First-principles data

r2SCAN+rVV10 with HSE06 band edges run on Fm-3m Al(110) on F-43m CuI(110) (remark: this method failed a lab check: a barrier's change between two metals on one substrate) finished: electron Schottky barrier = 1.86 eV, hole Schottky barrier = 0.695 eV